DFT results

rVV10 predicts that Li2TiI6 (space group R-3) has a hole effective mass (harmonic mean over directions) of 0.474 m0, an arithmetic mean of the Voigt and Reuss shear moduli of 10.06 GPa, a modulus of elasticity (Hill average) of 25.52 GPa, an elastic stiffness constant C11 of 37.93 GPa and an elastic stiffness constant C12 of 12.98 GPa.